Computed values

formula  space group  system  measured  theory  remark  result
hexagonal lanthanum oxide  -  (H_i–H_i) defect complex, in its lowest form at each charge  -  HSE  not checked against measurements  transition level above valence band (+2/0) 3.16 eV; pressure coefficient of the transition level's height above the valence band (+2/0) -48 meV/GPa; pressure coefficient of the transition level's depth below the conduction band (+2/0) 53 meV/GPa
ordered Ga0.125Al0.875N  Cm, #8  point defect Pt_Al, an ordered alloy, on the 2a site with 4 N neighbours at a mean 1.90 Å  -  G0W0@r²SCAN + r²SCAN relaxation energies  spin-orbit coupling matters here, and is left out; less sure for a partly filled d or f shell; an unsure finite-size correction; the host's gap may be too narrow; not converged with the cell's size; not checked against measurements  transition level above valence band (-2/-3) 4.54 eV
monoclinic HfO2  P21/c  interstitial C, net spin 1 μB at charge -3 and 0 μB at charge -4, in a metastable form at charge -3  -  HISS  one charge is never the lowest (negative U); the same atoms are lower as another defect; an unsure charge correction; this method missed its lab check  transition level above valence band (-3/-4) 4.59 eV; transition level below conduction band (-3/-4) 1.98 eV
alpha-silicon nitride  -  point defect Y_Si, on the 6c site with 4 N neighbours at a mean 1.74 Å  -  DD-RSH-CAM  this method missed its lab check  transition level above valence band (0/-1) 2.08 eV; transition level below conduction band (0/-1) 5.17 eV
rhombohedral aluminum fluoride  -  point defect Fe_Al  -  DD-RSH-CAM  less sure for a partly filled d or f shell; the host's gap may be too wide; this method missed its lab check  transition level above valence band (0/-1) 10.39 eV; transition level below conduction band (0/-1) 5.13 eV
substitutional Ta at the Mo site in a freestanding 2H-MoS2 monolayer under a tensile biaxial strain of 4%  -  -  -  dielectric-dependent range-separated hybrid r²SCAN  such values missed their lab check  transition level above valence band (0/-1) 0.79 eV; transition level below conduction band (0/-1) 0.97 eV; transition level relative to the vacuum level (0/-1) -5.57 eV
c-indium oxide  -  point defect Li_i  -  r²SCAN with HSE06 band edges + a hydrogenic model with r²SCAN's band mass  a lower state may be missing; the host's gap may be too narrow  transition level above valence band (+1/0) 2.58 eV; transition level below conduction band (+1/0) 0.03 eV
HfZrO4  Pc  Pt on Hf's site, net spin 0 μB at charge -2 and 1 μB at charge -3, in a metastable form at charge -3  -  r²SCAN  one charge is never the lowest (negative U); this method missed its lab check  transition level above valence band (-2/-3) 3.97 eV; transition level below conduction band (-2/-3) 0.50 eV
wurtzite GaN  P63mc  F on N's site, net spin 1 μB at charge +1 and 0 μB at charge 0  -  HSE  one charge is never the lowest (negative U)  transition level above valence band (+1/0) 2.48 eV; transition level below conduction band (+1/0) 0.73 eV
freestanding 1T-SnSe2 monolayer with one Ni adatom  -  -  -  r²SCAN+rVV10  such values missed their lab check  transition level above valence band (+2/+1) -0.57 eV; transition level below conduction band (+2/+1) 1.67 eV; transition level relative to the vacuum level (+2/+1) -6.91 eV; transition level above valence band (+1/0) 0.43 eV; transition level below conduction band (+1/0) 0.67 eV; transition level relative to the vacuum level (+1/0) -5.90 eV
silicon  -  point defect H_Si  Si (Fd-3m): defect level below the conduction band = 175 meV, or 0.175 eV (single crystal, for H, donor (0/+), bond-centred H, electron emission activation energy, Laplace DLTS)  r²SCAN with HSE06 band edges  not converged with the cell's size; this method missed its lab check  transition level above valence band (+1/0) 0.32 eV; transition level below conduction band (+1/0) 0.82 eV
freestanding 1T-HfS2 monolayer with one Pd adatom  -  -  -  HSE  such values missed their lab check  transition level above valence band (+1/0) 0.24 eV; transition level below conduction band (+1/0) 1.94 eV; transition level relative to the vacuum level (+1/0) -6.81 eV